Computed values

crystal  symmetry  functional  calculated band gap E_g [eV]
tetragonal ZnTiSc2  P4/mmm  r2SCAN  0.00